At the DFT (LDA) level, a Ge dopant on a Si site (Ge$_{\mathrm{Si}}$) (site 2 of 3) in ordered Sn$_{0.25}$Si$_{0.75}$C (P3m1) (1-in-12 replacement) shows a computed widest gap near the Fermi level of 1.036 eV and a computed gap between filled and empty levels of 1.036 eV.
According to DFT-r2SCAN, B$_4$N$_3$P (11$\bar{2}$0) (P3m1) (t$_{film}$ = 4.0 Å) has a computed smallest direct gap of 0.581 eV.
According to MS2, Mn substituting for Ni in RuNiAl2 (Fm-3m) (1 in 8) (remark: doubtful: it includes the strain energy of another functional's geometry) has a substitution energy of 0.6 eV.
According to DFT-PBEsol, a neutral Mo-on-Te antisite (Mo$_{\mathrm{Te}}$) in a sheet of molybdenum telluride MoTe$_2$ (36 atoms per supercell) has a height between the outermost atoms of 3.883 Å, a mean outward shift of the defect site's first shell of neighbours of 0.287 Å and a largest shift of a host atom of 0.320 Å.
According to DFT-PBEsol, GeMoSi (1 1 0) (I4mm) (t$_{film}$ = 7.0 Å) (remark: doubtful: it includes the strain energy of another functional's geometry) has a surface energy of 2.2 J/m2.
According to DFT (LDA), a sheet of FeCl2 (R-3m) (1 layer) has a work function of 5.7 eV.
According to GFN1-xTB (tight binding), Al$_2$As$_2$GaP (Imm2) has an energy of mixing from Ga3PAs2 and Al3PAs2 in the Imm2 structure of -32.09 meV/atom.
At the DFT-PBEsol level, a (1 0 0)-oriented surface of barium nickel sulfide BaNiS$_2$ (P4/nmm) (t$_{film}$ = 8.8 Å) shows a density of states within about 0.2 eV of the Fermi level of 0.738 states/eV per atom.
According to DFT-PBEsol, a neutral vacancy on the O sublattice (V$_{\mathrm{O}}$) (next to 1 Ge and 2 Ti) in GeO$_4$Ti (Cmmm) (24-atom supercell, referenced to the pure elements) has a formation energy of 4.5 eV.
At the PBE+D3(BJ) level, Tl6Al2Ga4S3Se9 (Cm) shows a density of 6.070 g/cm³, a mean distance to the nearest neighbour of 2.552 Å, a lattice constant a of 6.743 Å, a lattice constant b of 11.68 Å, a lattice constant c of 16.44 Å and a β of the conventional cell of 90.01 °.
At the optB88-vdW level, an isolated sheet of ordered MoS$_{0.5}$Se$_{1.5}$ (Cm) (1L) shows a computed band gap of 1.5 eV.
According to DFT-PBE, CMoNTa (11$\bar{2}$0) (P3m1) (t$_{film}$ = 5.9 Å) has a mean distance to the nearest neighbour of 2.073 Å, a distance between the film's outermost nuclei of 4.189 Å and a shortest distance between two atoms of 2.024 Å.